near-interface Si dangling bond with three N back-bonds at Si₃N₄ on both polar faces of Al₀.₂₅Ga₀.₇₅N, 1.0 Å into the amorphous Si3N4 from interface 2, the N face, (000-1), of Al0.25Ga0.75N against Si3N4, total charge 0, reaction: among the atoms of Si• + HCl, a step that breaks N-Si and Si-H and forms N-H and Si-Cl / LC-ωPBE (remark: one path at one site in one model; the dangling bond's spin starts on another atom; not checked against measurements) / initial-state energy on the reaction path, measured from the bare neutral dangling bond and isolated HCl 0.21 eV / reaction energy ΔE_r with non-interacting reactants and non-interacting products 0.58 eV
Si dangling bond back-bonded to two N and one O near the Si₂N₂O/Si(001) interface, 3.5 Å into the amorphous Si2N2O from interface 1, total charge 0, reaction: Si• + HCl → Si-Cl + H / RPBE (remark: one path at one site in one model; an end point may not be fully relaxed; the path dips below its start; not checked against measurements) / initial-state energy on the reaction path, measured from the bare neutral dangling bond and isolated HCl 1.95 eV